DFT results

Formula & Case & Theory & Remark & Result \\
\hline
w-AlN:Lu with Lu at 16.7% of cation sites & (0001) film at -3% biaxial strain, one quasi-random Al40Lu8N48 cell & LDA & the same calculation in r2SCAN+rVV10 missed its lab check & thickness-extensional coupling factor squared, k_t² 4.5 % \\
layer of adsorbed PF₃ on Si-terminated hexagonal MoSi₂(101̄1) & 1.07 nm² cell & rev-vdW-DF2 & - & surface work function at 0.9 adsorbates/nm² 5.24 eV; average Bader charge per adsorbate at a coverage of 0.9 nm⁻² -0.31 e; surface work function at 1.9 adsorbates/nm² 5.33 eV; average Bader charge per adsorbate at a coverage of 1.9 nm⁻² -0.28 e; surface work function at 2.8 adsorbates/nm² 5.36 eV; average Bader charge per adsorbate at a coverage of 2.8 nm⁻² -0.25 e \\
polar orthorhombic (Pca21) HfO2 with uncompensated vacancies on 1.56% of the O sites & (001) film at -2% biaxial strain, Hf32O63 cell, uniform polarization reversal through the tetragonal structure & r²SCAN+rVV10 & - & mean anion travel with respect to the cation sublattice 0.612 Å; Z* of an anion averaged over its travel -2.02 e \\
m-hafnium dioxide & interstitial boron, charge +2, spin 1/2, about C1 symmetry, nucleus: Hf with 7 O at 2.01 to 2.32 Å, 4.5 Å from the atom with the most spin & HSE06 & this charge is never the stable one & net spin within the atom's Voronoi cell 0.010 electrons; net s-electron spin within the atom's projector augmented-wave sphere 0.001 electrons; p-orbital spin population in the atom's PAW sphere 0.001 electrons; d-projected spin magnetization within the atom's PAW sphere 0.010 electrons \\